First-principles data

O-atom loss on electron ionization of gaseous PdO(OH) (products: Pd(OH)⁺ + O + 2 e⁻) by ωB97M-V//ωB97X-D3(BJ) (remark: not checked against measurements; unsure, as CCSD(T) disagrees) -> thermochemical threshold energy at 0 K 11.45 eV
MoOI$_2$(ads) → MoI$_2$(ads) + O(ads) on the Mo(321) surface by optB88-vdW//rev-vdW-DF2 (remark: the same calculation in rev-vdW-DF2 missed its lab check; a bond is so stretched that an adsorbate may be little more than its pieces; the barrier may be far too high, as the path may not begin at the reactant's lowest pose) -> activation barrier from the adsorbed reactant 0.53 eV